{"compound": "TiSnS2Se2", "space_group": "P3m1", "method": "rSCAN", "remark": "doubtful: the gap is so narrow that the bands may be inverted", "hole mass (harmonic mean over directions) [m_e]": 0.200}
{"compound": "B6AsSb5", "space_group": "P3m1", "method": "LDA", "hole mass (harmonic mean over directions) [m_e]": 0.221}
{"compound": "Al3PAsBi", "space_group": "Imm2", "method": "PBEsol", "remark": "doubtful", "hole mass (harmonic mean over directions) [m_e]": 0.168}
{"compound": "alpha-zinc phosphide", "space_group": "P4_2/nmc", "method": "PBEsol", "remark": "doubtful: the gap is so narrow that the bands may be inverted", "hole mass (harmonic mean over directions) [m_e]": 0.201}
{"compound": "K2NiF4-type Rb2MgF4", "method": "PBEsol", "remark": "doubtful", "hole mass (harmonic mean over directions) [m_e]": 4.016}
{"compound": "HfWO5", "space_group": "I4mm", "method": "revPBE", "remark": "doubtful", "hole mass (harmonic mean over directions) [m_e]": 1.656}
{"compound": "SrPbHf2O6", "space_group": "P4/mmm", "method": "r²SCAN", "remark": "doubtful", "hole mass (harmonic mean over directions) [m_e]": 1.496}
{"compound": "cubic perovskite rubidium lead iodide", "method": "WC", "hole mass (harmonic mean over directions) [m_e]": 0.132}
{"compound": "NaCl-type barium selenide", "system": "at 1.5 gigapascals", "method": "PBEsol", "hole mass (harmonic mean over directions) [m_e]": 0.450, "melting point [K]": 2342, "experiment": "BaSe (Fm-3m) at ambient pressure: melting point = 2053 K (phase diagram)"}
{"compound": "8H-zinc sulfide", "space_group": "P6_3mc", "system": "(0001) in-plane biaxial strain of +1%", "method": "GLLB-SC", "hole mass (harmonic mean over directions) [m_e]": 0.449, "experiment": "unstrained ZnS (phase not stated): hole mass = 0.59 m_e"}
{"compound": "ordered Ge1.5Si1.5N4", "space_group": "R3", "system": "-4.5% (0001) biaxial strain, out-of-plane dimension fixed", "method": "PBE", "remark": "doubtful", "hole mass (harmonic mean over directions) [m_e]": 1.291}
{"compound": "cubic perovskite calcium titanate", "method": "WC", "remark": "doubtful", "hole mass (harmonic mean over directions) [m_e]": 1.148}
{"compound": "La3NbO7", "space_group": "Cmcm", "system": "+2.4% uniaxial strain along [100]", "method": "LDA (VWN)", "hole mass (harmonic mean over directions) [m_e]": 2.022}
{"compound": "Sr2LaRuO6", "space_group": "R-3", "system": "(11-20) in-plane biaxial strain of -1.5%", "method": "vdW-DF", "remark": "doubtful", "hole mass (harmonic mean over directions) [m_e]": 3.642}
{"compound": "Ba3SnTi2O9", "space_group": "P4/mmm", "system": "at 4 gigapascals", "method": "PBE", "remark": "doubtful", "hole mass (harmonic mean over directions) [m_e]": 1.667}
{"compound": "Sc2GaAlO6", "space_group": "P-6m2", "method": "PBEsol", "hole mass (harmonic mean over directions) [m_e]": 1.119, "shear modulus (Hill average) [GPa]": 94.69, "Young's modulus (Hill average) [GPa]": 245.4, "elastic constant C11 [GPa]": 316.5, "elastic constant C12 [GPa]": 152.7}
{"compound": "In2SeS", "system": "sheet", "method": "PBEsol", "remark": "doubtful", "hole mass (harmonic mean over directions) [m_e]": 3.972}
{"compound": "edgarbaileyite (Hg6Si2O7)", "system": "uniaxial [010] strain of +0.5%", "method": "PBEsol", "hole mass (harmonic mean over directions) [m_e]": 0.731}
{"compound": "KScAg4O4", "space_group": "I-4m2", "system": "at 10 gigapascals", "method": "LDA", "remark": "doubtful", "hole mass (harmonic mean over directions) [m_e]": 1.532}
{"compound": "α-quartz germanium dioxide", "space_group": "P3_221", "system": "(11-20) in-plane biaxial strain of +1.5%", "method": "PBEsol", "remark": "doubtful", "hole mass (harmonic mean over directions) [m_e]": 4.943}
{"compound": "ScInAl2N4", "space_group": "I-4", "method": "PBEsol", "remark": "doubtful", "hole mass (harmonic mean over directions) [m_e]": 1.925}
{"compound": "Ga2AlNP2", "space_group": "Imm2", "method": "PBE+D3(BJ)", "hole mass (harmonic mean over directions) [m_e]": 0.228}
{"compound": "SnGeSi2O8", "space_group": "P1", "method": "GLLB-SC", "remark": "doubtful", "hole mass (harmonic mean over directions) [m_e]": 3.726}
{"compound": "SnGe2SiO8", "space_group": "Cmm2", "method": "PBEsol", "hole mass (harmonic mean over directions) [m_e]": 1.404}
{"compound": "GeSc2Se2Te2", "space_group": "I-4m2", "system": "-1.2% biaxial strain in the (001) plane", "method": "TASK", "hole mass (harmonic mean over directions) [m_e]": 0.167}
{"compound": "aluminum tantalate", "space_group": "Cmc2_1", "system": "(001) in-plane biaxial strain of +1.5%", "method": "PBE", "remark": "doubtful", "hole mass (harmonic mean over directions) [m_e]": 1.145}
{"compound": "Y2HfTiO7", "space_group": "Cm", "system": "(010) in-plane biaxial strain of -2%", "method": "PBEsol", "hole mass (harmonic mean over directions) [m_e]": 1.429}
{"compound": "ordered Ga0.75Al0.25N", "space_group": "P3m1", "method": "PBEsol+D3", "hole mass (harmonic mean over directions) [m_e]": 0.520}
{"compound": "LuScSi2O7", "space_group": "C2", "method": "PBEsol", "hole mass (harmonic mean over directions) [m_e]": 2.622, "shear modulus (Hill average) [GPa]": 69.69, "Young's modulus (Hill average) [GPa]": 182.6}
{"compound": "NaSb2NbO6", "space_group": "P4mm", "system": "at 2 gigapascals", "method": "optB86b-vdW", "hole mass (harmonic mean over directions) [m_e]": 1.044}
{"compound": "ordered Sn0.5Si0.5C", "space_group": "P3m1", "method": "PBE", "hole mass (harmonic mean over directions) [m_e]": 0.459}
{"compound": "cesium lead fluoride", "space_group": "Pm-3m", "system": "lattice fixed to that of CsCaF3", "method": "PBE", "hole mass (harmonic mean over directions) [m_e]": 0.252}